Computed values

Crystal	Space group	Theory	Real part of the dielectric constant at a wavelength of 633 nm	Imaginary relative permittivity (2nk) at 633 nm
ordered Pd7In0.5Ga0.5	P4/mmm	r2SCAN	-13	19
PdPtZn intermetallic	Cm	r2SCAN	-9.4	18
SrNiIr2Ga4 intermetallic	R-3m	r2SCAN	-7.2	19
Sc5ZrIr6 intermetallic	Immm	r2SCAN	-6.0	13
Th7Ru3 intermetallic	P63mc	r2SCAN	-12	27
ZrNiAuAl intermetallic	P63mc	r2SCAN	14	14
SrCa2Mg2Ga2 intermetallic	R-3m	r2SCAN	-3.8	19
Sr3Zn7Al2 intermetallic	R-3m	r2SCAN	-13	17